Calculated properties

HSEsol gives Bi₂K₃O₁₂P₃ (space group P3̄) a total magnetic moment per atom of 0.00 Bohr magnetons per atom. r2SCAN+rVV10 gives CdTe₃Tl₄ (space group Iba2) a ρ of 8.41 g/cm³ and a cohesive energy (E_coh) of 2.64 eV atom⁻¹.